Computed values

We ran r²SCAN shifted to the HSE06 gap on Cu3TaNbO8 (space group P1) and found that its direct-transition absorption onset at α = 1 × 10⁴ cm⁻¹ is 3.48 eV, its calculated offset of the absorption onset above the band gap is 0.18 eV, its direct-transition absorption onset at α = 10 × 10⁴ cm⁻¹ is 3.80 eV, its 589 nm absorption coefficient due to k-conserving transitions is 0.00 per μm and its photovoltaic efficiency limit of a 0.5 μm film from direct optical transitions is 1.4 %.

We ran r²SCAN+rVV10 shifted to the HSE06 gap on C12H17BrO2 (space group P-1) and found that its direct-transition absorption onset at α = 1 × 10⁴ cm⁻¹ is 4.48 eV, its calculated offset of the absorption onset above the band gap is 0.05 eV, its direct-transition absorption onset at α = 10 × 10⁴ cm⁻¹ is 6.15 eV, its 589 nm absorption coefficient due to k-conserving transitions is 0.00 per μm and its photovoltaic efficiency limit of a 0.5 μm film from direct optical transitions is 0.0 %.

When Na3Ac2(BO3)3 (space group Amm2) is calculated with r²SCAN shifted to the HSE06 gap, the direct-transition absorption onset at α = 1 × 10⁴ cm⁻¹ is 5.64 eV, the calculated offset of the absorption onset above the band gap is 0.45 eV, the direct-transition absorption onset at α = 10 × 10⁴ cm⁻¹ is 7.64 eV, the 589 nm absorption coefficient due to k-conserving transitions is 0.00 per μm and the photovoltaic efficiency limit of a 0.5 μm film from direct optical transitions is 0.0 %.

We ran r²SCAN shifted to the HSE06 gap on Na2GeO3 (space group Cmc21) and found that its direct-transition absorption onset at α = 1 × 10⁴ cm⁻¹ is 5.18 eV, its calculated offset of the absorption onset above the band gap is 0.26 eV, its direct-transition absorption onset at α = 10 × 10⁴ cm⁻¹ is 5.91 eV, its 589 nm absorption coefficient due to k-conserving transitions is 0.00 per μm and its photovoltaic efficiency limit of a 0.5 μm film from direct optical transitions is 0.0 %.

We ran r²SCAN+rVV10 shifted to the HSE06 gap on SrCa2Se3 (space group Immm) and found that its direct-transition absorption onset at α = 1 × 10⁴ cm⁻¹ is 3.78 eV, its calculated offset of the absorption onset above the band gap is 0.79 eV, its direct-transition absorption onset at α = 10 × 10⁴ cm⁻¹ is 3.96 eV, its 589 nm absorption coefficient due to k-conserving transitions is 0.00 per μm and its photovoltaic efficiency limit of a 0.5 μm film from direct optical transitions is 0.3 %.

We ran r²SCAN shifted to the HSE06 gap+SOC on Rb2MgI2Cl2 (space group I4/mmm) and found that its direct-transition absorption onset at α = 1 × 10⁴ cm⁻¹ is 4.55 eV, its calculated offset of the absorption onset above the band gap is 0.21 eV, its direct-transition absorption onset at α = 10 × 10⁴ cm⁻¹ is 5.96 eV, its 589 nm absorption coefficient due to k-conserving transitions is 0.00 per μm and its photovoltaic efficiency limit of a 0.5 μm film from direct optical transitions is 0.0 %.

When La2GdSbO7 (space group Imma) is calculated with r²SCAN shifted to the HSE06 gap, the direct-transition absorption onset at α = 1 × 10⁴ cm⁻¹ is 4.90 eV, the calculated offset of the absorption onset above the band gap is 0.51 eV, the direct-transition absorption onset at α = 10 × 10⁴ cm⁻¹ is 5.74 eV, the 589 nm absorption coefficient due to k-conserving transitions is 0.00 per μm and the photovoltaic efficiency limit of a 0.5 μm film from direct optical transitions is 0.0 %.

We ran r²SCAN+rVV10 shifted to the HSE06 gap on ordered Cs0.25K0.5Li0.25Cl (space group Cmcm) and found that its direct-transition absorption onset at α = 1 × 10⁴ cm⁻¹ is 6.56 eV, its calculated offset of the absorption onset above the band gap is 0.08 eV, its direct-transition absorption onset at α = 10 × 10⁴ cm⁻¹ is 7.28 eV, its 589 nm absorption coefficient due to k-conserving transitions is 0.00 per μm and its photovoltaic efficiency limit of a 0.5 μm film from direct optical transitions is 0.0 %.

We ran r²SCAN shifted to the HSE06 gap on Fr2Rb3IO6 (space group C2/m) and found that its direct-transition absorption onset at α = 1 × 10⁴ cm⁻¹ is 3.90 eV, its calculated offset of the absorption onset above the band gap is 0.81 eV, its direct-transition absorption onset at α = 10 × 10⁴ cm⁻¹ is 4.96 eV, its 589 nm absorption coefficient due to k-conserving transitions is 0.00 per μm and its photovoltaic efficiency limit of a 0.5 μm film from direct optical transitions is 0.4 %.

When AgTaF6 (space group C2/m) is calculated with r²SCAN shifted to the HSE06 gap, the direct-transition absorption onset at α = 1 × 10⁴ cm⁻¹ is 5.57 eV, the calculated offset of the absorption onset above the band gap is 0.11 eV, the direct-transition absorption onset at α = 10 × 10⁴ cm⁻¹ is 5.68 eV, the 589 nm absorption coefficient due to k-conserving transitions is 0.00 per μm and the photovoltaic efficiency limit of a 0.5 μm film from direct optical transitions is 0.0 %.

When C14H16N2O5S (space group P-1) is calculated with r²SCAN+rVV10 shifted to the HSE06 gap, the direct-transition absorption onset at α = 1 × 10⁴ cm⁻¹ is 4.13 eV, the calculated offset of the absorption onset above the band gap is 0.19 eV, the direct-transition absorption onset at α = 10 × 10⁴ cm⁻¹ is 4.30 eV, the 589 nm absorption coefficient due to k-conserving transitions is 0.00 per μm and the photovoltaic efficiency limit of a 0.5 μm film from direct optical transitions is 0.0 %.

When Li4PoO4 (space group Cmcm) is calculated with r²SCAN shifted to the HSE06 gap, the direct-transition absorption onset at α = 1 × 10⁴ cm⁻¹ is 3.15 eV, the calculated offset of the absorption onset above the band gap is 0.07 eV, the direct-transition absorption onset at α = 10 × 10⁴ cm⁻¹ is 3.47 eV, the 589 nm absorption coefficient due to k-conserving transitions is 0.00 per μm and the photovoltaic efficiency limit of a 0.5 μm film from direct optical transitions is 3.0 %.

When CuMgVO4 (space group Cmcm) is calculated with r²SCAN shifted to the HSE06 gap, the direct-transition absorption onset at α = 1 × 10⁴ cm⁻¹ is 2.84 eV, the calculated offset of the absorption onset above the band gap is 0.20 eV, the direct-transition absorption onset at α = 10 × 10⁴ cm⁻¹ is 2.88 eV, the 589 nm absorption coefficient due to k-conserving transitions is 0.00 per μm and the photovoltaic efficiency limit of a 0.5 μm film from direct optical transitions is 6.0 %.

We ran r²SCAN shifted to the HSE06 gap on SrGaH4I (space group C2/m) and found that its direct-transition absorption onset at α = 1 × 10⁴ cm⁻¹ is 4.73 eV, its calculated offset of the absorption onset above the band gap is 0.12 eV, its direct-transition absorption onset at α = 10 × 10⁴ cm⁻¹ is 5.19 eV, its 589 nm absorption coefficient due to k-conserving transitions is 0.00 per μm and its photovoltaic efficiency limit of a 0.5 μm film from direct optical transitions is 0.0 %.

When K2MgZn2Se4 (space group C2/m) is calculated with r²SCAN+rVV10 shifted to the HSE06 gap, the direct-transition absorption onset at α = 1 × 10⁴ cm⁻¹ is 3.11 eV, the calculated offset of the absorption onset above the band gap is 0.16 eV, the direct-transition absorption onset at α = 10 × 10⁴ cm⁻¹ is 4.22 eV, the 589 nm absorption coefficient due to k-conserving transitions is 0.00 per μm and the photovoltaic efficiency limit of a 0.5 μm film from direct optical transitions is 3.3 %.

When scheelite-type LiBiMo2O8 (space group I-4) is calculated with r²SCAN shifted to the HSE06 gap, the direct-transition absorption onset at α = 1 × 10⁴ cm⁻¹ is 4.08 eV, the calculated offset of the absorption onset above the band gap is 0.54 eV, the direct-transition absorption onset at α = 10 × 10⁴ cm⁻¹ is 4.08 eV, the 589 nm absorption coefficient due to k-conserving transitions is 0.00 per μm and the photovoltaic efficiency limit of a 0.5 μm film from direct optical transitions is 0.0 %.

When Ba2La2CoTe2O12 (space group R-3) is calculated with r²SCAN+U shifted to the HSE06 gap, the direct-transition absorption onset at α = 1 × 10⁴ cm⁻¹ is 4.76 eV, the calculated offset of the absorption onset above the band gap is 0.75 eV, the direct-transition absorption onset at α = 10 × 10⁴ cm⁻¹ is 5.09 eV, the 589 nm absorption coefficient due to k-conserving transitions is 0.00 per μm and the photovoltaic efficiency limit of a 0.5 μm film from direct optical transitions is 0.0 %.

When Ba2PrSbO6 (space group R-3) is calculated with r²SCAN shifted to the HSE06 gap (remark: 4f levels left out), the direct-transition absorption onset at α = 1 × 10⁴ cm⁻¹ is 6.28 eV, the calculated offset of the absorption onset above the band gap is 0.57 eV, the direct-transition absorption onset at α = 10 × 10⁴ cm⁻¹ is 6.55 eV, the 589 nm absorption coefficient due to k-conserving transitions is 0.00 per μm and the photovoltaic efficiency limit of a 0.5 μm film from direct optical transitions is 0.0 %.

When C7H8N2O8 (space group P-1) is calculated with r²SCAN+rVV10 shifted to the HSE06 gap, the direct-transition absorption onset at α = 1 × 10⁴ cm⁻¹ is 4.24 eV, the calculated offset of the absorption onset above the band gap is 0.22 eV, the direct-transition absorption onset at α = 10 × 10⁴ cm⁻¹ is 4.46 eV, the 589 nm absorption coefficient due to k-conserving transitions is 0.00 per μm and the photovoltaic efficiency limit of a 0.5 μm film from direct optical transitions is 0.0 %.

When cotunnite-type CaH2 is calculated with r²SCAN shifted to the HSE06 gap, the direct-transition absorption onset at α = 1 × 10⁴ cm⁻¹ is 4.87 eV, the calculated offset of the absorption onset above the band gap is 0.82 eV, the direct-transition absorption onset at α = 10 × 10⁴ cm⁻¹ is 4.90 eV, the 589 nm absorption coefficient due to k-conserving transitions is 0.00 per μm and the photovoltaic efficiency limit of a 0.5 μm film from direct optical transitions is 0.0 %.

When Ba2Mn(OH)6 (space group P21/c) is calculated with r²SCAN+U shifted to the HSE06 gap, the direct-transition absorption onset at α = 1 × 10⁴ cm⁻¹ is 5.00 eV, the calculated offset of the absorption onset above the band gap is 1.06 eV, the direct-transition absorption onset at α = 10 × 10⁴ cm⁻¹ is 6.34 eV, the 589 nm absorption coefficient due to k-conserving transitions is 0.00 per μm and the photovoltaic efficiency limit of a 0.5 μm film from direct optical transitions is 0.0 %.

We ran r²SCAN shifted to the HSE06 gap+SOC on SrSAt (space group C2/m) and found that its direct-transition absorption onset at α = 1 × 10⁴ cm⁻¹ is 2.95 eV, its calculated offset of the absorption onset above the band gap is 0.05 eV, its direct-transition absorption onset at α = 10 × 10⁴ cm⁻¹ is 3.13 eV, its 589 nm absorption coefficient due to k-conserving transitions is 0.00 per μm and its photovoltaic efficiency limit of a 0.5 μm film from direct optical transitions is 5.1 %.

When NH4Y(SO4)2·H2O (space group P21/c) is calculated with r²SCAN shifted to the HSE06 gap, the direct-transition absorption onset at α = 1 × 10⁴ cm⁻¹ is 7.68 eV, the calculated offset of the absorption onset above the band gap is 0.08 eV, the direct-transition absorption onset at α = 10 × 10⁴ cm⁻¹ is 8.34 eV, the 589 nm absorption coefficient due to k-conserving transitions is 0.00 per μm and the photovoltaic efficiency limit of a 0.5 μm film from direct optical transitions is 0.0 %.

We ran r²SCAN shifted to the HSE06 gap+SOC on CaBi2SnO6 (space group R3) and found that its direct-transition absorption onset at α = 1 × 10⁴ cm⁻¹ is 3.78 eV, its calculated offset of the absorption onset above the band gap is 0.05 eV, its direct-transition absorption onset at α = 10 × 10⁴ cm⁻¹ is 3.84 eV, its 589 nm absorption coefficient due to k-conserving transitions is 0.00 per μm and its photovoltaic efficiency limit of a 0.5 μm film from direct optical transitions is 0.3 %.

We ran r²SCAN+rVV10 shifted to the HSE06 gap on K3NdSm2Se6 (space group C2/m) (remark: 4f levels left out) and found that its direct-transition absorption onset at α = 1 × 10⁴ cm⁻¹ is 3.28 eV, its calculated offset of the absorption onset above the band gap is 0.65 eV, its direct-transition absorption onset at α = 10 × 10⁴ cm⁻¹ is 3.40 eV, its 589 nm absorption coefficient due to k-conserving transitions is 0.00 per μm and its photovoltaic efficiency limit of a 0.5 μm film from direct optical transitions is 1.9 %.

We ran r²SCAN+U shifted to the HSE06 gap on LiNiIrF6 (space group P42nm) and found that its direct-transition absorption onset at α = 1 × 10⁴ cm⁻¹ is 4.44 eV, its calculated offset of the absorption onset above the band gap is 0.16 eV, its direct-transition absorption onset at α = 10 × 10⁴ cm⁻¹ is 4.80 eV, its 589 nm absorption coefficient due to k-conserving transitions is 0.00 per μm and its photovoltaic efficiency limit of a 0.5 μm film from direct optical transitions is 0.0 %.

When RbBa2Ni2F9 (space group R3m) is calculated with r²SCAN+U shifted to the HSE06 gap, the direct-transition absorption onset at α = 1 × 10⁴ cm⁻¹ is 6.43 eV, the calculated offset of the absorption onset above the band gap is 0.04 eV, the direct-transition absorption onset at α = 10 × 10⁴ cm⁻¹ is 6.73 eV, the 589 nm absorption coefficient due to k-conserving transitions is 0.00 per μm and the photovoltaic efficiency limit of a 0.5 μm film from direct optical transitions is 0.0 %.

When Cs3CoCl5 (space group I4/mcm) is calculated with r²SCAN+U+rVV10 shifted to the HSE06 gap, the direct-transition absorption onset at α = 1 × 10⁴ cm⁻¹ is 4.74 eV, the calculated offset of the absorption onset above the band gap is 0.10 eV, the direct-transition absorption onset at α = 10 × 10⁴ cm⁻¹ is 5.87 eV, the 589 nm absorption coefficient due to k-conserving transitions is 0.00 per μm and the photovoltaic efficiency limit of a 0.5 μm film from direct optical transitions is 0.0 %.

We ran r²SCAN shifted to the HSE06 gap on Bi2MgTiO6 (space group R3) and found that its direct-transition absorption onset at α = 1 × 10⁴ cm⁻¹ is 4.15 eV, its calculated offset of the absorption onset above the band gap is 0.13 eV, its direct-transition absorption onset at α = 10 × 10⁴ cm⁻¹ is 4.25 eV, its 589 nm absorption coefficient due to k-conserving transitions is 0.00 per μm and its photovoltaic efficiency limit of a 0.5 μm film from direct optical transitions is 0.0 %.

We ran r²SCAN shifted to the HSE06 gap on Na3CuH4 (space group Pmn21) and found that its direct-transition absorption onset at α = 1 × 10⁴ cm⁻¹ is 3.61 eV, its calculated offset of the absorption onset above the band gap is 0.38 eV, its direct-transition absorption onset at α = 10 × 10⁴ cm⁻¹ is 3.84 eV, its 589 nm absorption coefficient due to k-conserving transitions is 0.00 per μm and its photovoltaic efficiency limit of a 0.5 μm film from direct optical transitions is 1.1 %.

When C18H32CuN2O8P2 (space group P-1) is calculated with r²SCAN+rVV10 shifted to the HSE06 gap, the direct-transition absorption onset at α = 1 × 10⁴ cm⁻¹ is 4.84 eV, the calculated offset of the absorption onset above the band gap is 1.14 eV, the direct-transition absorption onset at α = 10 × 10⁴ cm⁻¹ is 5.22 eV, the 589 nm absorption coefficient due to k-conserving transitions is 0.00 per μm and the photovoltaic efficiency limit of a 0.5 μm film from direct optical transitions is 0.0 %.

When NH4BAsO4F (space group Cc) is calculated with r²SCAN+rVV10 shifted to the HSE06 gap, the direct-transition absorption onset at α = 1 × 10⁴ cm⁻¹ is 7.14 eV, the calculated offset of the absorption onset above the band gap is 0.28 eV, the direct-transition absorption onset at α = 10 × 10⁴ cm⁻¹ is 7.68 eV, the 589 nm absorption coefficient due to k-conserving transitions is 0.00 per μm and the photovoltaic efficiency limit of a 0.5 μm film from direct optical transitions is 0.0 %.